Calculated properties

crystal & case & theory & remark & result \\
\hline
reactant complex (RC) for the ligand-exchange reaction TiH$_2$F$_2$ + BH$_3$ → TiH$_3$F + BH$_2$F in the gas phase & singlet & r2SCAN-D4//ωB97X-D3(BJ) & not checked against measurements & enthalpy change from the free reactants at 298 K -225.9 kJ mol⁻¹ \\
hydroxylated monoclinic HfO2(-111), with 2.3 terminal OH and 2.3 bridging OH per nm² & reaction O-H* + SiBr4 → O-SiBr3* + HBr (first ligand exchange), 1.31 nm² cell & transition-state theory on HSE06-D3(BJ)//r2SCAN+rVV10 & r2SCAN+rVV10 missed its lab check on barriers; a higher saddle may lie on the way; a lower path may exist & lg(k/s⁻¹) for passage over the barrier from the adsorbed state at 100 °C -7.0; lg(k/s⁻¹) for passage over the barrier from the adsorbed state at 200 °C -2.7; lg(k/s⁻¹) for passage over the barrier from the adsorbed state at 300 °C 0.2; lg(k/s⁻¹) for passage over the barrier from the adsorbed state at 400 °C 2.1 \\
a-MgAl$_2$O$_4$ & one N2 molecule, at one cell's lowest site, centred 2.42 Å from the nearest atom of the undisturbed glass, closest contact N to Al 1.97 Å & PBE0-D3(BJ) on r2SCAN+rVV10 geometries & not checked against measurements; a learned potential made the glass; the gas is partly an ion, which semilocal DFT favours & E$_{sol}$ (vs. free gas, < 0 if bound) 2.04 eV \\
a single Co adatom at a B step (with a triangular microfacet) of Au(111) & - & transition-state theory on PBEsol with r2SCAN+rVV10's prefactor & the same calculation in r2SCAN+rVV10 missed its lab check on barriers; the prefactor is assumed, and may be tenfold off; only a scale, as the barrier is under 3 kT & frequency per pathway of exchange descent at the step edge at 250 °C 1.8e+11 s⁻¹; frequency per pathway of exchange descent at the step edge at 400 °C 2.9e+11 s⁻¹ \\